Calculated properties

[HSE06] Co3Ga4 [R-3m], (0001) surface, 19.2 Å film (remark: doubtful: it includes the strain energy of another functional's geometry): specific surface energy = 1.47 J/m2
[MVS] triclinic rhenium ditelluride (ReTe2) [P-1, No. 2], sheet, 2-layer stack: ionization potential = 4.96 eV
[r2SCAN] monoclinic Zr4Ir4Si3Ge [Pm, No. 6]: incompressibility = 210 GPa
[EV93] Ir2Ni [Immm], (001) surface, 11.7 Å film: D(E) averaged from about 0.2 eV below to about 0.2 eV above E_F = 1.518 states/eV per atom
[PBEsol] rhombohedral KNbO3 [R3m], As substituting for O, 1 in 21: net spin magnetic moment per cell = 1 Bohr magnetons, largest atomic spin magnetic moment = 0.409 Bohr magnetons
[HSE06] cubic Cs2NaCrF6 [Fm-3m, No. 225], (110) face, film thickness 9.2 Å: mean NN distance = 2.157 Å, z_max − z_min of the slab's atomic positions = 8.682 Å, minimum interatomic distance = 1.863 Å
[PBEsol] Ta4AlS8 [I-4m2], neutral N interstitial, 26-atom cell: D(E) averaged from about 0.4 eV below to about 0.4 eV above E_F = 0.349 states/eV per atom
[r2SCAN] monoclinic La3Pd5Si [C2/m, No. 12], substitutional Pt on the Pd site (12-fold site), 1 out of 20: D(E) averaged from about 0.4 eV below to about 0.4 eV above E_F = 0.481 states/eV per atom
[PBEsol] rocksalt scandium monosulphide [Fm-3m, No. 225], substitutional As on the Sc site, 1 out of 16: D(E) averaged from about 0.4 eV below to about 0.4 eV above E_F = 0.609 states/eV per atom
[r2SCAN] cubic TiMnFe4 [F-43m, No. 216], substitutional Sc on the Ti site, 1 out of 4 (remark: doubtful): unit-cell parameter a = 6.780 Å, average distance from the dopant site to its 16 nearest neighbors = 2.861 Å, relative change in volume per atom = 0.792 %
[HISS] monoclinic Sc2RuGeSi [C2/m, No. 12], (010) face, film thickness 8.1 Å (remark: doubtful: it includes the strain energy of another functional's geometry): specific surface energy = 2.28 J/m2
[r²SCAN+D3(BJ)] NbF4 [I4/mmm], sheet, 3 layers (remark: doubtful: the average over energy may be far from the value at the Fermi level itself, and can even change the other way): D(E) averaged from about 0.2 eV below to about 0.2 eV above E_F = 0.368 states/eV per atom
[LDA] orthorhombic MgNiO3 [Pnma, No. 62]: D(E) averaged from about 0.4 eV below to about 0.4 eV above E_F = 0.441 states/eV per atom
[r2SCAN] orthorhombic IrPdGe2 [Pmn2_1, No. 31]: incompressibility = 169 GPa
[HSE06] Sr6Ga5N [R-3c], neutral Sr vacancy, 24-atom cell, from the pure elements (remark: doubtful: it includes the strain energy of another functional's geometry): formation energy = 1.62 eV
[N12] tetragonal ZrNi2P2 [I4/mmm, No. 139], substitutional Sc on the Zr site, 1 out of 5: D(E) averaged from about 0.4 eV below to about 0.4 eV above E_F = 0.332 states/eV per atom
[PET-OMat-S (machine-learned potential)] monoclinic MoGaO3 [C2/c, No. 15] (remark: not the ground state): modulus of rigidity (Hill average) = 44.23 GPa, isotropic Young's modulus in the Voigt–Reuss–Hill (VRH) scheme = 119.7 GPa, ν_H = 0.353, polycrystalline longitudinal sound velocity = 6.122 km s⁻¹, polycrystalline transverse sound velocity = 2.915 km s⁻¹, elastic-constant Debye temperature T_D = 408.6 K
[LDA] tetragonal dizinc titanate (Zn2TiO4) [P4_322, No. 95] (remark: doubtful: it includes the strain energy of another functional's geometry): formation energy from the elements = -2.53 eV atom⁻¹; vs observed: formation enthalpy = -1649.8 kJ/mol (tetragonal, 298 K)
[r²SCAN+D3(BJ)-ATM] rhombohedral Zr2V3W [R-3m, No. 166], substitutional Nb on the Zr site, 25% Nb-doped: D(E) averaged from about 0.4 eV below to about 0.4 eV above E_F = 1.273 states/eV per atom
[PBEsol] monoclinic Ca4CuNi3Si8 [C2/m, No. 12]: polycrystalline longitudinal sound velocity = 6.377 km s⁻¹, polycrystalline transverse sound velocity = 3.660 km s⁻¹, elastic-constant Debye temperature T_D = 470.1 K
[PET-OMAD-S (machine-learned potential)] tetragonal Mg3AuAg2 [P4/mmm, No. 123]: stiffness matrix element C44 = 52.40 GPa, ν_H = 0.323, polycrystalline longitudinal sound velocity = 3.803 km s⁻¹, polycrystalline transverse sound velocity = 1.944 km s⁻¹, elastic-constant Debye temperature T_D = 249.7 K
[r2SCAN] tetragonal CaNiCN [P4/nmm, No. 129], (100) face, film thickness 8.6 Å: mean NN distance = 1.759 Å, z_max − z_min of the slab's atomic positions = 6.977 Å, minimum interatomic distance = 1.251 Å
[PBEsol+DMFT] Co2Al3 [I4/mmm], (001) surface, 14.1 Å film: calculated band-gap energy = 0.00 eV
[PBEsol] Ta4Nb3 [C2/m]: mean atomic volume = 17.6 Å3/atom
[r2SCAN] tetragonal Au9CuIn2 [P4/mmm, No. 123], substitutional Ni on the Au site (site 3 of 4), 1 out of 18: unit-cell parameter a = 4.102 Å, cell parameter along the c axis = 12.36 Å, average distance from the dopant site to its 12 nearest neighbors = 2.883 Å, relative change in volume per atom = -1.751 %
[AM05] Ag3AuSn4Sb4 [P-43m]: formation energy from the elements = 0.02 eV atom⁻¹
[PBEsol] hexagonal Hf4InGeN2 [P-6m2, No. 187]: D(E) averaged from about 0.4 eV below to about 0.4 eV above E_F = 0.378 states/eV per atom
[PBEsol] monoclinic InGaAlB2Sb5 [Cm, No. 8]: formation energy from the elements = 0.22 eV atom⁻¹
[vdW-DF2] T′-La2CuO4 [I4/mmm], Ca substituting for Cu, 1 in 5 (remark: doubtful: it includes the strain energy of another functional's geometry): energy of substitution = -4.46 eV
[GW (G₀W₀@r²SCAN)] MgCd5S2Se4 [R3], Zn substituting for Cd (next to 1 S and 3 Se), 1 in 10: calculated largest eigenvalue gap in the neighborhood of the Fermi level = 2.242 eV, calculated HOMO-LUMO gap = 2.242 eV
[r2SCAN] trigonal Ti6NO [P-31c, No. 163], (10-11) face, film thickness 8.0 Å: work function φ = 3.22 eV
[PBEsol] triclinic BaAg2SnSe3Te [P1, No. 1], substitutional In on the Sn site, 1 out of 4 (remark: doubtful): energy of substitution = -0.24 eV